Computed values

Compound	Symmetry	Theory	Reflectance (450 nm) [%]	Reflectance (550 nm) [%]	Reflectance (633 nm) [%]	Reflectance (650 nm) [%]
PrCu2Ge2	I4/mmm	DFT (r2SCAN)	50	47	52	53
LaNi2SnSb	P4/nmm	DFT (r2SCAN)	38	44	47	47
trirutile LiV2F6	-	r²SCAN+U	4	3	2	2
Ba2HoReO6	Fm-3m	DFT (r2SCAN)	14	10	6	5
Pt2Cu3Au3	Immm	DFT (r2SCAN)	57	64	66	67
YMgZnGa	F-43m	DFT (r2SCAN)	61	59	53	51
Mg8Ni2Pt	C2/m	DFT (r2SCAN)	70	70	65	65
Ti4Mo2Al3	C2/m	DFT (r2SCAN)	51	54	57	58
Ba3Ir4Zn4	I-43m	DFT (r2SCAN)	47	59	62	63
Ca2CuZn6	P-3m1	DFT (r2SCAN)	74	81	82	82
Pt2AuGe4	C2/m	DFT (r2SCAN)	57	59	63	64
ScCoRuP2	I-4m2	DFT (r2SCAN)	43	46	49	49
geversite (PtSb2)	-	DFT (r2SCAN)	60	58	56	56
Tb2Cu2In	P4/mbm	DFT (r2SCAN)	46	44	52	53
LaNi4Pt	Cmmm	DFT (r2SCAN)	57	59	62	62
CuTe2	P-3m1	r²SCAN+rVV10	80	84	85	86
YMgCuAg	F-43m	DFT (r2SCAN)	32	52	71	73
Ca2PdPt4Ge3	P-4m2	DFT (r2SCAN)	46	54	58	58
Ti4WC5	R-3m	DFT (r2SCAN)	45	43	40	40
Hf2Pd3Au3	R32	DFT (r2SCAN)	50	54	55	54
SrCuTe2Se4	I-42m	r²SCAN+rVV10	33	37	41	43
YPt3P	P4mm	DFT (r2SCAN)	51	54	59	60
Ca2RhGe2	C2/m	DFT (r2SCAN)	43	44	44	43
CaYAgSn	F-43m	DFT (r2SCAN)	53	43	46	45